Computed values

We ran r²SCAN on Hf2Pt2InSb(101) surface in I-42d, No. 122 (top layer half a layer of Pt, then HfSb) and found that its outward displacement of the outermost Pt atoms relative to the slab centre is -0.27 Å.
When V3B2(100) surface in P4/mbm, No. 127 (top layer V, then B) is calculated with r²SCAN, the outward displacement of the outermost V atoms relative to the slab centre is -0.14 Å.
When C6H2Cl3OTl(001) surface in C2/c, No. 15 (top layer H, then Cl) is calculated with r2SCAN+rVV10, the outward displacement of the outermost H atoms relative to the slab centre is 0.07 Å.
When BaCu2Sb2(116) surface in I4/mmm, No. 139 (top layer CuSb2, then Ba3Cu4Sb2) is calculated with r²SCAN, the outward displacement of the outermost Cu atoms relative to the slab centre is -0.49 Å and the outward displacement of the outermost Sb atoms relative to the slab centre is 0.07 Å.
We ran r²SCAN on Sr3MgIrO6(11-20) surface in R-3c, No. 167 (top layer 2 Sr, then 2 O) and found that its outward displacement of the outermost Sr atoms relative to the slab centre is -0.21 Å.
When YbPdBi(100) surface in F-43m, No. 216 (top layer half a layer of Pd, then YbBi) is calculated with r2SCAN+rVV10, the outward displacement of the outermost Pd atoms relative to the slab centre is -0.34 Å.
We ran r²SCAN on Sr8Al7(110) surface in P213, No. 198 (top layer Sr (out of SrAl), then Sr, Al (out of SrAl) and Sr) and found that its outward displacement of the outermost Sr atoms relative to the slab centre is -0.16 Å.
We ran r²SCAN on SrP2(001) surface in P21/c, No. 14 (top layer half a layer of Sr, then P) and found that its outward displacement of the outermost Sr atoms relative to the slab centre is -0.56 Å.
We ran r²SCAN on the (001) surface of SrMgGa3 in I-4m2 (ending in half a plane of Sr over Ga) and found that its outward displacement of the outermost Sr atoms relative to the slab centre is -0.15 Å.
We ran r²SCAN on cubic Laves phase TmAl2(100) surface (top layer half a layer of Tm, then 2 Al) and found that its outward displacement of the outermost Tm atoms relative to the slab centre is -0.11 Å.
We ran r2SCAN+rVV10 on the (110) surface of LuPS4 in P21/c (ending in S over 2 S) and found that its outward displacement of the outermost S atoms relative to the slab centre is -0.39 Å.
When the (10-1) surface of C8H8Br2CoN2S2 in C2/c (ending in Br over 2 H) is calculated with r2SCAN+rVV10, the outward displacement of the outermost Br atoms relative to the slab centre is -0.09 Å.